* 2H-AuAlO2 in P63/mmc: SevenNet-0 (machine-learned potential) (remark: without LO-TO splitting) ω_max(Γ) 669 1/cm